First-principles data

HISS gives AlYF<sub>6</sub> in No. 225 (+3% equibiaxial strain in (001)) a theoretical band gap of 10.36 eV.
HSE06 gives MnCu<sub>2</sub>SiSe<sub>4</sub> in No. 121 (+0.8% equibiaxial strain in (001)) a theoretical band gap of 1.81 eV.
DD-RSH-CAM gives MoSnO4 in P213 (-1.5% biaxial strain in the (001) plane) a theoretical band gap of 4.69 eV.
r²SCAN gives FeTlB<sub>2</sub>O<sub>6</sub> in No. 148 (at the lattice parameters of InFeB<sub>2</sub>O<sub>6</sub>) a theoretical band gap of 1.39 eV.